| Compound | Space group | Case | Functional | Remark | Work function φ [eV] | measured |
|---|---|---|---|---|---|---|
| ZrS3 (zirconium trisulfide) | - | Cl incorporated on the S sublattice (Cl_S) (3-fold site) in a sheet, 4.17% Cl-doped | PBEsol | doubtful | 5.7 | - |
| Fe3Pd5 | P4/mmm | (110) surface, 3.8 Å film | HSEsol | - | 4.7 | - |
| monoclinic CaPdGe | P2_1/c | (010) slab, film 11.4 angstroms in thickness | SOGGA | - | 3.5 | - |
| Ir2Rh | - | (001) film, about 11 Å thick, with cobalt in place of the outermost rhodium | HSE06 | doubtful | 5.0 | - |
| Heusler ScCu2Al | - | (110) slab, film 4.3 angstroms in thickness | PBEsol | - | 3.8 | - |
| orthorhombic La5NiTe2 | Pbam | (010) slab, film 18.8 angstroms in thickness | LDA | - | 3.0 | - |
| hexagonal ReO3 (rhenium trioxide) | P6/mmm | (10-10) slab, film 9.3 angstroms in thickness | HSE06 | - | 6.9 | ReO3 (Pm-3m): work function 6.75 eV (polycrystalline thin film) |
| Ca2MgCu4 | I4/mcm | (101) surface, 9.0 Å film | PBEsol | - | 3.5 | - |
| Ca2MgRh2 | P4/mbm | (100) surface, 13.9 Å film | r²SCAN+rVV10 | - | 3.0 | - |
| monoclinic Ca2ZnGa6 | C2/m | (110) slab, film 20.1 angstroms in thickness | WC | - | 2.9 | - |
| rhombohedral AgCuNiSn | R-3m | (10-10) slab, film 6.3 angstroms in thickness | HISS | - | 4.6 | - |
| tetragonal ZrPd2In | P4/mmm | (110) slab, film 4.8 angstroms in thickness | PBEsol | - | 4.2 | - |
| tetragonal Ca4ZnAl | P4/mmm | (110) slab, film 7.8 angstroms in thickness | r²SCAN | - | 3.0 | - |
| orthorhombic SrIrIn2Ga2 | Pmma | (001) slab, film 7.3 angstroms in thickness | PBEsol | - | 3.2 | - |
| Ca | - | (0001) film, about 13 Å thick, with La for the outermost Ca | LDA | - | 3.2 | - |
| tetragonal V5Cr4 | I4/mmm | (110) slab, film 12.3 angstroms in thickness | MGGAC | - | 5.1 | - |
| tetragonal LaPtGe3 | I4mm | (100) slab, film 9.0 angstroms in thickness | r²SCAN | - | 3.9 | - |
| cubic Pd3In | Pm-3m | (311) slab, film 3.6 angstroms in thickness | vdW-DF-C09 | - | 4.6 | - |
| rhombohedral Hf2TiTe6 | R-3 | sheet, 2-layer slab | LDA | - | 5.1 | - |
| cubic MgYAuAg | F-43m | (110) slab, film 9.7 angstroms in thickness | PBEsol | - | 3.4 | - |
| monoclinic Co2Pt2Ni3 | C2/m | (100) slab, film 4.0 angstroms in thickness | HSE12s | - | 4.1 | - |
| LaIn | - | (110) film, about 14 Å thick, with cadmium in place of the outermost indium | PBEsol | - | 3.1 | - |
| cubic AuCu | Pm-3m | (110) slab, film 8.6 angstroms in thickness | LDA | - | 5.3 | - |
| Ta4Rh | - | (110) film, approx. thickness: 10 Å, orientation: {310} (parent cubic basis), substitution: V for outermost Ta | HSE06 | doubtful | 3.9 | - |
| Pd2AsTe | P21/c | (010) surface, 12.9 Å film | HSE06 | - | 5.1 | - |
| hexagonal CaCu2Si | P6_3/mmc | (10-10) slab, film 10.5 angstroms in thickness | WC | - | 3.1 | - |
| W2Al | - | (11-20) film, approx. thickness: 13 Å, orientation: {110} (parent cubic basis), substitution: Pt for outermost Al | r²SCAN | - | 5.0 | - |
| monoclinic Ta4W4Mo3 | C2/m | (100) slab, film 14.3 angstroms in thickness | HISS | - | 3.8 | - |
| ZrIn2 | I41/amd | (001) surface, 13.6 Å film | r²SCAN | - | 3.8 | - |
| rhombohedral VCo2Ni | R-3m | (0001) slab, film 6.0 angstroms in thickness | r²SCAN | doubtful | 5.1 | - |
| monoclinic Co3In2O8 | C2/m | (110) slab, film 14.8 angstroms in thickness | r²SCAN+rVV10 | - | 5.4 | - |
| tetragonal Sc2SbTe | P4/mmm | (110) slab, film 11.6 angstroms in thickness | HSE06 | doubtful | 3.4 | - |